Calculated properties

unimolecular decomposition of MoCl5(OH)(g) to MoCl4(OH)(g) and Cl(g) | r2SCAN-D4//ωB97X-D3(BJ) (remark: not checked against measurements) | bond dissociation energy at 0 K: 1.65 eV
Al(CH3)-covered Al/Sc-terminated Al3Sc(111), lateral cell area: 1.16 nm² | rev-vdW-DF2 (remark: at best metastable in rev-vdW-DF2; a forced packing, past saturation) | work function (11.2 per nm²): 4.49 eV
Σ7 (41-50)[0001] symmetric tilt grain boundary in hcp Ru | LAK + Landauer transport (remark: the same calculation in r2SCAN missed its lab check) | specific resistance: 0.783 fΩ m² | mean electron reflection probability: 53.1 % | Landauer conductance per area: 0.6785 ×10¹⁵ S/m²
an adlayer of N(CH3)3 on Al-terminated θ-CuAl2(001), 1.46 nm² cell | rev-vdW-DF2 (remark: not checked against measurements) | mean adsorption energy per adsorbate (negative if bound) (0.7 per nm²): -0.98 eV | mean adsorption energy per adsorbate (negative if bound) (1.4 per nm²): -0.92 eV | mean adsorption energy per adsorbate (negative if bound) (2.1 per nm²): -0.88 eV | mean adsorption energy per adsorbate (negative if bound) (2.7 per nm²): -0.84 eV
gas-phase dissociative ionization e⁻ + SiMe2(vinyl) → SiMe2 + C2H3⁺ + 2 e⁻ | r2SCAN-D4//ωB97X-D3(BJ) (remark: not checked against measurements) | thermochemical threshold energy at 0 K: 12.01 eV
amorphous In-Ga-Zn oxide (In:Ga:Zn = 2:2:1), O atom (bonded to 2 In and 1 Ga at 1.81 to 2.13 Å) (the higher in coupling of 2 such), defect-free, quenched sample 3 | LAK on r2SCAN geometries (remark: such values missed their lab check; a learned potential made the glass) | quadrupole coupling C_Q of ¹⁷O: 5.40 MHz
dissociative electron attachment to gas-phase TaF5(PH3) producing TaF5⁻ and PH3 | PBE0-D3(BJ)//ωB97X-D3(BJ) (remark: not checked against measurements) | thermochemical threshold energy at 0 K: -0.53 eV
one Y atom on free-standing monolayer 1H-TaS2 with one S vacancy in the upper face, at the transition state for passing through | rev-vdW-DF2 | deformation energy of the sheet: 5.11 eV
the Ti adatom on Si-terminated C49 TiSi2(021), ideal cut | r²SCAN (remark: not checked against measurements; uses lower magnetic states in which it wasn't relaxed; another, rearranged cut of this plane is lower; this ideal face wouldn't be stable in equilibrium) | Vineyard attempt frequency (along [100]): 14 THz | magnitude of the saddle's imaginary frequency (along [100]): 3.6 THz
gaseous HCOCl, name: formyl chloride | binary-encounter-Bethe (BEB) theory on Hartree-Fock orbitals with an ωB97M-V threshold (remark: not checked against measurements) | electron-impact ionization rate coefficient (Maxwellian electrons, kT = 2 eV): 6.7e-17 m³/s | electron-impact ionization rate coefficient (Maxwellian electrons, kT = 3 eV): 7.3e-16 m³/s | electron-impact ionization rate coefficient (Maxwellian electrons, kT = 5 eV): 5.9e-15 m³/s | electron-impact ionization rate coefficient (Maxwellian electrons, kT = 10 eV): 3.6e-14 m³/s
m-Hf0.5Zr0.5O2 (space group P21/c) with substitutional Al at 6.25% and Si at 3.12% of cation sites plus charge-compensating vacancies at 1.56% of O sites, cell and ions relaxed to zero stress, single Zr15Hf14Al2SiO63 SQS cell | r²SCAN (remark: not checked against measurements) | mean optical permittivity: 4.53
Co(tmeda)(C2H5)Cl adsorbed on Co(0001), tmeda: tetramethylethylenediamine | rev-vdW-DF2 (remark: some starts fell apart, so it may be short-lived) | shortest bond from adsorbate Co to surface Co: 2.28 Å | shortest bond from adsorbate C to surface Co: 2.14 Å | shortest bond from adsorbate H to surface Co: 1.76 Å | shortest bond from adsorbate Cl to surface Co: 2.35 Å | Co-C bond length within the adsorbate: 2.00 Å | C-H bond length within the adsorbate: 1.17 Å
gas-phase reaction AsBr3 + H2O → AsBr2(OH) + HBr | ωB97M-V//PBE0-D3(BJ) (remark: not checked against measurements) | reaction enthalpy at 298 K: 26.1 kJ/mol | Gibbs energy of reaction at 298 K and 1 bar: 24 kJ/mol | Gibbs energy of reaction at 500 K and 1 bar: 22 kJ/mol | Gibbs energy of reaction at 700 K and 1 bar: 20 kJ/mol
Mo5Si3 (No. 140), Mo self-interstitial (Mo_i), most favourable hollow-site position identified, excluding dumbbell configurations | RPBE + dilute-defect thermodynamics with r2SCAN vibrations (remark: not checked against measurements) | log10 of the equilibrium concentration per lattice site at 400 °C (stoichiometric crystal): -39.2 | log10 of the equilibrium concentration per lattice site at 400 °C (0.2 at.% excess Mo): -37.2 | log10 of the equilibrium concentration per lattice site at 400 °C (0.2 at.% excess Si): -41.6
single Se atom on freestanding 1L h-BN with one V_N defect, permeation TS, relaxed defect asymmetric about the sheet plane, one side designated upper | HSE06-D3(BJ) on r2SCAN+rVV10 geometries | net spin moment: 1 μB | calculated gap between the filled and empty levels at Γ (in a periodic sheet of 71 atoms): 2.28 eV
elementary step CF3C(O)CO* + * → CC(CF3)O* + O* on Rh(211) | harmonic transition-state theory on r2SCAN+rVV10//rev-vdW-DF2 (remark: the same calculation in rev-vdW-DF2 missed its lab check on barriers; the slab's lower magnetic state isn't used) | log10 of the forward rate constant in s⁻¹ (200 °C): 5.4 | log10 of the forward rate constant in s⁻¹ (300 °C): 6.7 | log10 of the forward rate constant in s⁻¹ (400 °C): 7.6 | log10 of the backward rate constant in s⁻¹ (300 °C, per site at unit coverages): 1.5
gas-phase oxidative addition Rh(C2H4)Cp + HI → RhH(C2H4)CpI | ωB97M-V//ωB97X-D3(BJ) (remark: this method missed its lab check on transition metals' reaction enthalpies) | reaction enthalpy at 298 K: -172.6 kJ/mol | Gibbs energy of reaction at 100 °C and 1 bar: -117.1 kJ/mol | Gibbs energy of reaction at 200 °C and 1 bar: -101.8 kJ/mol | Gibbs energy of reaction at 300 °C and 1 bar: -86.6 kJ/mol | Gibbs energy of reaction at 400 °C and 1 bar: -71.3 kJ/mol
scandium-doped GaN, hexagonal BN-like polymorph with planarity enforced, 41.7% cation-site doping, in-plane cell vectors of the wurtzite phase's (0001) plane scaled by -2% biaxial strain, one special quasi-random Ga28Sc20N48 cell | r2SCAN+rVV10 | effective coordination number of Ga: 3.1 | mean bond length of Ga: 1.840 Å | effective coordination number of Sc: 3.8 | mean bond length of Sc: 2.013 Å | effective coordination number of N: 3.1 | mean bond length of N: 1.894 Å
gaseous MoBr(CO)2⁻, triplet, anion of: bromodicarbonylmolybdenum | ωB97X-D3(BJ) | Hirshfeld charge on the Mo atom: 0.16 e | Hirshfeld charge on the Br atom: -0.45 e | Hirshfeld charge on each carbonyl ligand: -0.36 e | Hirshfeld spin population on the Mo atom: 1.82 | Hirshfeld spin population on the Br atom: 0.02 | Hirshfeld spin population on each carbonyl ligand: 0.08
the reaction TaCp2* → Ta(cyclo[CCHCHCHCH])(Cp)* + H* on Si-terminated TaSi2(10-12) | harmonic transition-state theory on optB88-vdW//rev-vdW-DF2 (remark: the same calculation in rev-vdW-DF2 missed its lab check on barriers; the surface itself rearranges) | log10 of the forward rate constant in s⁻¹ (200 °C): 10.1 | log10 of the forward rate constant in s⁻¹ (300 °C): 10.5 | log10 of the forward rate constant in s⁻¹ (400 °C): 10.8 | log10 of the backward rate constant in s⁻¹ (300 °C, per site at unit coverages): 2.5
NiAl(110) (clean surface), Xe atom (no bond to the surface) of reacted XeF2 (split into Xe (with no bond to the surface) and 2 × F (on Al)), adsorption density 1.08 nm⁻² | r2SCAN on r2SCAN+rVV10 geometries (remark: other products may be lower) | Bader charge of Xe (ground state): 0.00 e
amorphous indium gallium oxide with an atomic In:Ga ratio of 1:5, O atom (bonded to 3 Ga; 2.80 Å from the defect) at an O vacancy (charge +2; the missing O was bonded to 3 Ga; nearest metals Ga at 2.0 Å, Ga at 2.2 Å, Ga at 2.3 Å, Ga at 3.2 Å and Ga at 3.9 Å) | HSE06 on r2SCAN geometries (remark: such values missed their lab check; a learned potential made the glass) | quadrupole coupling C_Q of ¹⁷O: 5.63 MHz
In-Ga-Zn oxide (amorphous, 3:1:1 metal atomic ratio), O atom (neighbours Ga at 1.92 Å (which has 4 O), Zn at 1.99 Å (4 O), In at 2.15 Å (5 O), In at 2.48 Å (6 O); 2.55 Å from the defect) at an O vacancy (charge 0; the missing O was bonded to 2 In, 1 Ga and 1 Zn; nearest metals In at 1.4 Å, Ga at 1.7 Å, Zn at 2.5 Å, In at 2.5 Å and In at 3.7 Å), broadening width 1 eV, energies corrected to reproduce the experimental peak in ZnO | r2SCAN with half a core hole (remark: such values missed their lab check; a learned potential made the glass) | onset of the O K-edge absorption (where the cross-section reaches 0.25 Mb): 531.85 eV | centroid of the O K-edge absorption (over 528 to 548 eV): 538.59 eV | peak energy of the O K-edge absorption (1st of 2 peaks): 533.8 eV | peak energy of the O K-edge absorption (2nd of 2 peaks): 537.4 eV
Pt(111) with adsorbed CH2C(O)CHC(CH2)O | rev-vdW-DF2 | net Bader charge on the adsorbate: -0.45 e | work function change on adsorption (one adsorbate per 1.29 nm²): -0.58 eV | highest harmonic wavenumber of the adsorbate: 3106 cm-1